r²SCAN gives B$_2$AsP [Cmmm, No. 65] an enthalpy of formation of -0.14 eV atom⁻¹.
r2SCAN+rVV10 gives MoTiZnBi$_2$O$_9$ [C2, No. 5] an enthalpy of formation of -2.07 eV atom⁻¹.
r2SCAN+rVV10 predicts that Ba2HfO4 [I4/mmm] has an enthalpy of formation of -3.49 eV atom⁻¹.
r²SCAN gives the Pd-Ag compound Pd$_3$Ag [P6$_3$/mmc, No. 194] an enthalpy of formation of -0.02 eV atom⁻¹.
r²SCAN predicts that Hf(CN$_2$)$_2$ (hafnium carbodiimide) [P2$_1$/c, No. 14] has an enthalpy of formation of -0.62 eV atom⁻¹.
r²SCAN predicts that Ba$_{24}$IrO$_{24}$B$_8$P$_7$ [Cm, No. 8] has an enthalpy of formation of -2.40 eV atom⁻¹.
r2SCAN+rVV10 predicts that Ir$_2$AsP$_3$ [P2$_1$, No. 4] has an enthalpy of formation of -0.72 eV atom⁻¹.
r²SCAN gives Ta49Ni11Si12 [P422] an enthalpy of formation of -0.45 eV atom⁻¹.
r²SCAN predicts that La$_2$Mo$_6$S$_9$ (lanthanum molybdenum sulfide) [P$\bar{1}$, No. 2] has an enthalpy of formation of -1.30 eV atom⁻¹.
r²SCAN predicts that CuTi$_8$Sn$_7$F$_{48}$ (copper titanium tin fluoride) [P4/mmm, No. 123] has an enthalpy of formation of -3.13 eV atom⁻¹.
r2SCAN+rVV10 gives Ba5Bi2Te2 [P21/c] an enthalpy of formation of -1.60 eV atom⁻¹.
HSE gives Pb$_{16}$HgZr$_{15}$O$_{48}$ (lead mercury zirconium oxide) [R3, No. 146] an enthalpy of formation of -2.39 eV atom⁻¹.
r2SCAN+rVV10 predicts that the Ba-La-Ga compound BaLa$_3$Ga$_4$ [Pmmn, No. 59] has an enthalpy of formation of -0.63 eV atom⁻¹.
HSE gives Gd$_2$NH$_3$ [Pn$\bar{3}$m, No. 224] an enthalpy of formation of -0.83 eV atom⁻¹.
r²SCAN predicts that the Mo-Ir compound MoIr$_2$ [Pnma, No. 62] has an enthalpy of formation of -0.36 eV atom⁻¹.
HSE gives SrMnO$_3$ (strontium manganese trioxide) [Pm$\bar{3}$m, No. 221] an enthalpy of formation of -2.26 eV atom⁻¹.
r2SCAN+rVV10 gives K$_2$ZnBe$_2$Te$_4$ (potassium zinc beryllium telluride) [Pnma, No. 62] an enthalpy of formation of -0.72 eV atom⁻¹.
r²SCAN predicts that CrCoB$_8$ (chromium cobalt boride) [P2/m, No. 10] has an enthalpy of formation of -0.16 eV atom⁻¹.
r²SCAN gives AlTa$_4$C$_3$ MAX phase an enthalpy of formation of -0.66 eV atom⁻¹.
HSE06+D3 gives In$_2$N$_2$HCl [P$\bar{3}$m1, No. 164] an enthalpy of formation of -0.38 eV atom⁻¹.
HSE predicts that Na3Sr2LuW4Re2O24 [I-4] has an enthalpy of formation of -2.31 eV atom⁻¹.
r2SCAN+rVV10 gives PbCd$_2$S$_3$ (lead cadmium sulfide) [Pmn2$_1$, No. 31] an enthalpy of formation of -0.70 eV atom⁻¹.
r²SCAN gives Fe$_2$AlB$_2$ (iron aluminum boride) [P4/mbm, No. 127] an enthalpy of formation of -0.31 eV atom⁻¹.
r²SCAN gives Ca$_3$MgTe$_4$ (calcium magnesium telluride) [I4/mmm, No. 139] an enthalpy of formation of -1.66 eV atom⁻¹.